Simulation summary

mBJ run on trigonal Cd2ZnS2Se [P3m1, no. 156], As-on-S substitution (As_S) (next to 3 Cd and 1 Zn), 12.5% As substitution (remark: doubtful) finished: total spin magnetic moment of the cell = 1 μB
GGA-PBEsol run on GaAl4Sb5 [R3m], (11-20) surface, 4.4 Å film finished: E_vac − E_CBM = 3.80 eV
GGA-PBEsol run on orthorhombic ordered Cd0.2Zn0.8S0.2Se0.8 [Imm2, no. 44] finished: lattice parameter a = 4.009 angstrom, b lattice parameter = 20.00 angstrom, length of lattice vector c = 5.689 angstrom, density = 5.255 g/cm3, ⟨dNN⟩ = 2.413 angstrom, minimum interatomic distance = 2.320 angstrom
Stillinger-Weber (force field) run on Zn6SeTe5 [C2], (100) surface, 6.4 Å film finished: specific surface energy = 0.73 J m⁻²